Simulation summary

compound & space group & theory & remark & result \\
\hline
orthorhombic MgCd2Se2Te & Cmc2_1 & DFT-PBEsol & without LO-TO splitting & highest Γ-point phonon frequency 281 1/cm \\
hexagonal AgCuFe2O4 & P-6m2 & optB86b-vdW & doubtful: it includes the strain energy of another functional's geometry & ΔEf -1.07 eV/atom \\
rhombohedral RbLuTe2 & R-3m & DFT-PBEsol & - & elastic stiffness c13 19.29 GPa; elastic stiffness c33 54.36 GPa; elastic stiffness c44 20.99 GPa; Poisson's ratio from the Hill-averaged bulk and shear moduli 0.247; polycrystalline longitudinal elastic wave velocity vl 3.022 km s⁻¹; transverse sound velocity vt of the polycrystalline aggregate 1.752 km s⁻¹ \\
Zn5S2Se2Te & Imm2 & r2SCAN+rVV10 & - & me* 0.15 mₑ \\